orthorhombic (Pca2_1) Hf0.5Zr0.5O2(001) ferroelectric capacitor with Mo(110) electrodes at zero bias, 8 cation planes thick, ordered alloy, bcc Mo strained to fit the film, single domain, polarization counted from cubic fluorite, with Si in place of all the outermost cations at its top interface, at the top electrode | RPBE on r2SCAN+rVV10 geometries (remark: the same calculation in r2SCAN+rVV10 missed its lab check; an interface reacted; includes any change in the interface's bonding) | ΔφBn on switching P from pointing toward the electrode to pointing away from it 0.67 eV
(001)-oriented polar orthorhombic Hf0.5Zr0.5O2 (space group Pca2_1) between short-circuited titanium-terminated TiN(111) electrodes, 8 cation planes thick, ordered alloy, at -1% biaxial strain, rock-salt TiN strained to fit the film, abrupt single-domain model, polarization counted from cubic fluorite | TASK on r2SCAN+rVV10 geometries (remark: the same calculation in r2SCAN+rVV10 missed its lab check; includes any change in the interface's bonding) | ΔφBn on switching P from pointing toward the electrode to pointing away from it 0.02 eV